Simulation summary

| Crystal | Space group | Case | Method | Atomic volume [A^3/atom] |
|---|---|---|---|---|
| AlZrMoS5 | I-4m2 | - | r2SCAN+rVV10 | 19.7 |
| Ti5NiSn2 | I4/mcm | - | DFT-PBEsol | 16.9 |
| SnGeSiS6 | Fdd2 | - | r2SCAN+rVV10 | 24.1 |
| Hf2SnO5 | R3m | - | r2SCAN+rVV10 | 12.8 |
| Sc6MnNi | Imm2 | treated as non-magnetic | DFT-r2SCAN | 19.8 |
| TaFe4P2 | P4_2/mnm | - | DFT-r2SCAN | 12.0 |
| ScO (scandium monoxide) | Fm-3m | - | DFT-r2SCAN | 11.0 |
| Cu3WSe5 | P-42_1m | - | r2SCAN+rVV10 | 22.7 |
| InGeO | P2/m | - | DFT-r2SCAN | 19.1 |
| La3MoAs5 | P6_3/m | - | DFT-r2SCAN | 23.5 |
| Mn2Al5 | P4/mbm | - | DFT-r2SCAN | 15.0 |
| Y2Zn2TaN5 | C2/m | - | DFT-r2SCAN | 13.1 |
| Ti3Cu3Sb4 | R-3m | - | r2SCAN+rVV10 | 19.0 |
| Hf3S5 | C2/c | - | r2SCAN+rVV10 | 20.9 |
| Y2Mg4C3Se | P2_1/m | - | DFT-r2SCAN | 19.1 |
| Zr2AgB3 | P-3m1 | - | DFT-r2SCAN | 12.7 |